1. Cs3CdGaO4 [P2_12_12_1]: hybrid DFT (HSE06) theoretical minimum direct band gap 3.56 eV, mass per unit volume 5.21 g cm⁻³, E_hull (compound itself excluded from the hull) -30 meV/atom
2. ZnSiSbAs [Cc], (100) surface plane: DFT (r2SCAN) (remark: may be polar) surface energy γ 0.77 J m-2